Calculated properties

At the HSE06 on r2SCAN+rVV10 geometries level, BaTiO3 (perovskite, 8 f.u. cell, 1 Bi in place of Ba, 1 Sc in place of Ti) (1 SQS cell, stress = 0) (remark: not checked against measurements) shows a formation energy relative to 0.875 perovskite BaTiO3 + 0.125 perovskite BiScO3 of 7.8 meV per formula unit.